[r2SCAN meta-GGA] Ge7S2Se3Te2 (space group Cm), neutral S vacancy (site 2 of 2), 42-atom cell: mean outward NN displacement Δr around the defect = -1.108 Å, largest host-atom relaxation distance = 3.086 Å
[PET-OMat-S (machine-learned potential)] Ca₆NiRhCu₂ (space group Pm, monoclinic): transverse elastic wave velocity in the polycrystal = 2.090 km/s, Debye temperature (elastic) = 237.3 K
[r2SCAN+rVV10] MgSc₂MoO₆ (space group R3, rhombohedral), neutral native O interstitial (Oᵢ), 40-atom cell, μ_i = μ_i(pure element) (remark: doubtful: it includes the strain energy of another functional's geometry): E_form = -1.5 eV
[HSE06 hybrid DFT] YNiP (space group P6₃/mmc, hexagonal), neutral Y antisite on the Ni site (Y_Ni), 36-atom cell, μ_i = μ_i(pure element) (remark: doubtful: it includes the strain energy of another functional's geometry): E_form = 3.7 eV
[r2SCAN meta-GGA] Sr₂MgSb₂ (100) surface (space group Cmc2₁, orthorhombic), film thickness 7.1 Å: E_surf = 0.8 J m-2
[DFT (PBEsol)] RhCu₂ (space group P3̄m1, trigonal), Fe on the Rh site (Fe_Rh), sublattice concentration 1/9: ΔE_sub = -0.1 eV
[DFT-LDA] Ga4As3Bi (space group C2), Al substituting for Ga (next to 2 As and 2 Bi), 1 in 24 (remark: doubtful: it includes the strain energy of another functional's geometry): ΔE_sub = -0.1 eV
[N12] Rh₂CuAgAl₈ (space group P1̄, triclinic), neutral Cu antisite on the Al site (Cu_Al) (site 2 of 4), 24-site supercell: density of electronic states g(E) within roughly 0.4 eV on either side of the Fermi level = 0.255 states/eV per atom